First-principles data

compound & case & functional & remark & result \\
\hline
amorphous Sn₀.₅₉In₀.₃₆Zn₀.₀₅O₁.₇₇ & - & r2SCAN & a learned potential made the glass & static dielectric constant 15.763 \\
amorphous Si₀.₅K₀.₂₉P₀.₂₁O₁.₆₇ & - & r2SCAN+rVV10 & a learned potential made the glass; this method failed its lab check; its conductivities tend to be low & Allen-Feldman thermal conductivity (600 K) 0.670 W/(m K) \\
amorphous Se₇₈Si₈Te₁₄ & - & r2SCAN+rVV10 & a learned potential made the glass & harmonic heat capacity (500 K) 0.299 J/(g K); harmonic heat capacity (600 K) 0.301 J/(g K) \\
amorphous Al₀.₄O₀.₆ & Cl on the O site, arithmetic mean over sites & r2SCAN & the same calculation in HSE06 failed its lab check; a learned potential made the glass & transition level above valence band (+1/0) 4.18 eV; transition level above valence band (0/-1) 3.71 eV; transition level above valence band (+1/-1) 3.95 eV \\